DFT results

[r2SCAN+rVV10] CuAu-type copper indium selenide, at 300 kelvin: lattice contribution to the thermal conductivity along a within one grain of size 100 nm = 3.7 W/m-K, phonon thermal conductivity in the b direction inside one 100 nm grain = 3.7 W/m-K, grain-interior phonon thermal conductivity parallel to c at 100 nm grain size = 2.7 W/m-K
[r²SCAN] Cr₁₁K₃S₁₈ (space group C2/m), at 600 kelvin: lattice contribution to the thermal conductivity along a within one grain of size 100 nm = 1.2 W/m-K, phonon thermal conductivity in the b direction inside one 100 nm grain = 3.6 W/m-K, grain-interior phonon thermal conductivity parallel to c at 100 nm grain size = 0.99 W/m-K
[r2SCAN+U] α-trimanganese tetroxide, at 300 kelvin: lattice contribution to the thermal conductivity along a within one grain of size 100 nm = 10 W/m-K, phonon thermal conductivity in the b direction inside one 100 nm grain = 10 W/m-K, grain-interior phonon thermal conductivity parallel to c at 100 nm grain size = 4.7 W/m-K
[r2SCAN+U] Mn₃CoO₈ (space group P6₃mc), at 300 kelvin: lattice contribution to the thermal conductivity along a within one grain of size 100 nm = 15 W/m-K, phonon thermal conductivity in the b direction inside one 100 nm grain = 15 W/m-K, grain-interior phonon thermal conductivity parallel to c at 100 nm grain size = 14 W/m-K
[r²SCAN] Gd11Y5O24 (space group C2), at 600 K: lattice contribution to the thermal conductivity along a within one grain of size 100 nm = 3.0 W/m-K, phonon thermal conductivity in the b direction inside one 100 nm grain = 3.1 W/m-K, grain-interior phonon thermal conductivity parallel to c at 100 nm grain size = 3.1 W/m-K
[r2SCAN+rVV10] SnCdSbAs (space group Cc), at 300 kelvin: lattice contribution to the thermal conductivity along a within one grain of size 100 nm = 2.3 W/m-K, phonon thermal conductivity in the b direction inside one 100 nm grain = 2.2 W/m-K, grain-interior phonon thermal conductivity parallel to c at 100 nm grain size = 2.1 W/m-K
[r²SCAN] Ba2Ru3O10 (space group C2/m), at 600 K: lattice contribution to the thermal conductivity along a within one grain of size 100 nm = 1.1 W/m-K, phonon thermal conductivity in the b direction inside one 100 nm grain = 1.0 W/m-K, grain-interior phonon thermal conductivity parallel to c at 100 nm grain size = 0.98 W/m-K
[r²SCAN] YbAsO4 (space group I41/amd), at 600 K: lattice contribution to the thermal conductivity along a within one grain of size 100 nm = 3.2 W/m-K, phonon thermal conductivity in the b direction inside one 100 nm grain = 3.2 W/m-K, grain-interior phonon thermal conductivity parallel to c at 100 nm grain size = 4.0 W/m-K